Calculated properties

| crystal | space group | system | functional | remark | Δρ<sub>0</sub>,avg/c in the dilute limit [μΩ cm per at.%] |
|---|---|---|---|---|---|
| WSi2 | I4/mmm | off-center H on W's site | LAK + defect scattering theory | not checked against measurements; only the initial slope, as a whole at.% may add far less; spin-orbit coupling would change it | 56.8 |